{"formula": "Ge–Ge bond rupture on HF2⁻ attack in aqueous medium (germanium represented by the cluster Ge(GeH3)(OH)2–GeH3)", "case": "associative pathway, 6 additional explicit waters, etchant concentration 1 mol/L", "xc": "ωB97M-V/SMD//B3LYP-D4", "remark": "this method missed its lab check", "ΔE_el(separated reactants → product complex) [kJ/mol]": -43.8}
{"formula": "F⁻-induced Si–Ge bond scission in the SiGe model cluster Si(OH)2F-GeH3 in water", "case": "associative pathway, 3 additional explicit waters, etchant concentration 1 mol/L", "xc": "ωB97M-V/SMD//B3LYP-D4", "remark": "this method missed its lab check", "ΔE_el(separated reactants → product complex) [kJ/mol]": -168.7}
{"formula": "reaction of the HF2⁻ anion with ScF2(H2O)–NHSc(OH)2(H2O) (model compound for ScN) that cleaves the Sc–N linkage in water", "case": "with 3 extra explicit water molecules and 1 M etchant, route where the new group first attaches to the metal", "xc": "ωB97M-V/SMD//B3LYP-D4", "remark": "this method missed its lab check; includes the metal's uptake of water; the metal may hold too few waters; forms with a further bridge, which can be much lower, were left out", "ΔE_el(separated reactants → product complex) [kJ/mol]": -289.3}
{"formula": "the aqueous cleavage of the Si-Ge bond of Si(OH)2-Ge on an edge of a ten-atom cage cut from silicon and capped with H, as on a (100) face, with Si elsewhere (a cluster model of SiGe) by HF2⁻", "case": "3 further explicit waters, etchant at 1 mol/L, associative path", "xc": "ωB97M-V/SMD//B3LYP-D4", "remark": "this method missed its lab check", "ΔE_el(separated reactants → product complex) [kJ/mol]": -136.3}
{"formula": "aqueous-phase rupture of the Si–O linkage by H2O in aluminum silicate modeled as the cluster SiF3-OAl(OH)2(H2O)", "case": "3 additional explicit water molecules, pure water, associative mechanism", "xc": "ωB97M-V/SMD//B3LYP-D4", "remark": "this method missed its lab check; includes the metal's uptake of water; the metal may hold too few waters; forms with a further bridge, which can be much lower, were left out", "ΔE_el(separated reactants → product complex) [kJ/mol]": -72.7}
{"formula": "breaking of the silicon-silicon bond in Si(SiH3)(OH)2-SiH3 (a molecular model of silicon) by the OH⁻ ion in water", "case": "associative pathway, 2 additional explicit waters, etchant concentration 1 mol/L", "xc": "ωB97M-V/SMD//B3LYP-D4", "remark": "this method missed its lab check", "ΔE_el(separated reactants → product complex) [kJ/mol]": -186.4}
{"formula": "Si(GeH3)3-GeH3 + NH4⁺/F⁻ (aqueous Si–Ge cleavage, SiGe cluster model)", "case": "1 M pre-complexed etchant, +3 explicit H2O, associative route", "xc": "ωB97M-V/SMD//B3LYP-D4", "remark": "this method missed its lab check", "ΔE_el(separated reactants → product complex) [kJ/mol]": -42.7}
{"formula": "the aqueous cleavage of the Hf-O bond of Hf(OH)2F-OHf(OH)3 (a cluster model of HfO2) by H3PO4", "case": "3 further explicit waters, etchant at 1 mol/L, a path on which the metal first binds the new group", "xc": "ωB97M-V/SMD//B3LYP-D4", "remark": "this method missed its lab check; includes the metal's uptake of water; the metal may hold too few waters; forms with a further bridge, which can be much lower, were left out", "ΔE_el(separated reactants → product complex) [kJ/mol]": -207.8}
{"formula": "the aqueous cleavage of the Si-N bond of Si(NH2)(OH)2-NH2 (a cluster model of silicon nitride) by water (helped by NH3)", "case": "3 further explicit waters, etchant at 1 mol/L, associative path", "xc": "ωB97M-V/SMD//B3LYP-D4", "remark": "this method missed its lab check", "ΔE_el(separated reactants → product complex) [kJ/mol]": -95.1}
{"formula": "aqueous reaction of water with the SiGe model cluster Si(GeH3)(OH)F-GeH3 that breaks the Si–Ge bond", "case": "3 additional explicit water molecules, pure water, associative mechanism", "xc": "ωB97M-V/SMD//B3LYP-D4", "remark": "this method missed its lab check", "ΔE_el(separated reactants → product complex) [kJ/mol]": -125.4}
{"formula": "aqueous oxalic acid attack breaking the Zr-O bond of Zr(OH)3-OZr(OH)3 (ZrO2 cluster model)", "case": "with 3 extra explicit water molecules and 1 M etchant, route where the new group first attaches to the metal", "xc": "ωB97M-V/SMD//B3LYP-D4", "remark": "this method missed its lab check; includes the metal's uptake of water; the metal may hold too few waters; forms with a further bridge, which can be much lower, were left out", "ΔE_el(separated reactants → product complex) [kJ/mol]": -218.5}
{"formula": "HF-induced splitting of In(OH)2(H2O)-AsH2 (InAs model cluster) at its In–As bond under aqueous conditions", "case": "with 2 extra explicit water molecules and 1 M etchant, route where the new group first attaches to the metal", "xc": "ωB97M-V/SMD//B3LYP-D4", "remark": "this method missed its lab check; includes the metal's uptake of water; the metal may hold too few waters", "ΔE_el(separated reactants → product complex) [kJ/mol]": -27.2}
{"formula": "aqueous cleavage of the Si-O bond of Si(OH)3-OB(OH)3⁻ (a cluster model of borosilicate glass) by F⁻ with NH4⁺", "case": "1 M pre-complexed etchant, +3 explicit H2O, associative route", "xc": "ωB97M-V/SMD//B3LYP-D4", "remark": "this method missed its lab check", "ΔE_el(separated reactants → product complex) [kJ/mol]": -41.8}
{"formula": "the aqueous cleavage of the Zr-O bond of Zr(OH)3-OZr(OH)3 (a cluster model of ZrO2) by H2PO4⁻", "case": "3 further explicit waters, etchant at 1 mol/L, a path on which the metal first binds the new group", "xc": "ωB97M-V/SMD//B3LYP-D4", "remark": "this method missed its lab check; includes the metal's uptake of water; the metal may hold too few waters; forms with a further bridge, which can be much lower, were left out", "ΔE_el(separated reactants → product complex) [kJ/mol]": -174.3}